formula	system	functional	remark	result
rearranged NH2- and NH-terminated amorphous Si3N4 surface at an adsorbed HF coverage of 0.9 nm⁻²	A = 1.16 nm² per surface cell	r2SCAN+rVV10	a rebuilt layer, which a real surface needn't reach; from a provisional projection; one patch of a glass that a learned potential made	average Si-N back-bond ICOHP before surface modification (bonds that stay intact, surface Si that receives 1 added F) -8.05 eV; mean ICOHP per intact Si–N back bond in the modified surface, surface Si carrying 1 added F -8.06 eV
AlN(10-10), with one NH2 on each top Al and one H on each top N, after adsorbing 8.6 HF per nm²	A = 0.93 nm² per surface cell	r2SCAN+rVV10	a rebuilt layer, which a real surface needn't reach; from a provisional projection	average Al-N back-bond ICOHP before surface modification (bonds that stay intact, surface Al that receives 1 added F) -5.41 eV; mean ICOHP per intact Al–N back bond in the modified surface, surface Al carrying 1 added F -5.56 eV
TiN(100) + 11.2 Br/nm² (adsorbed on the bare surface)	A = 0.71 nm² per surface cell	r2SCAN+rVV10	a rebuilt layer, which a real surface needn't reach; from a provisional projection	average Ti-N back-bond ICOHP before surface modification (bonds that stay intact, surface Ti that receives 1 added Br) -3.52 eV; mean ICOHP per intact Ti–N back bond in the modified surface, surface Ti carrying 1 added Br -3.17 eV
GaN(0001), with OH on three in four of the top Ga atoms and H2O on the rest, after replacing 8.6 OH per nm² by Cl	1.05 nm² cell	r2SCAN+rVV10	a rebuilt layer, which a real surface needn't reach; from a provisional projection; the polar slab has an unscreened field; the starting surface has a lower form	average Ga-N back-bond ICOHP before surface modification (bonds that stay intact, surface Ga that receives 1 added Cl) -5.71 eV; mean ICOHP per intact Ga–N back bond in the modified surface, surface Ga carrying 1 added Cl -5.60 eV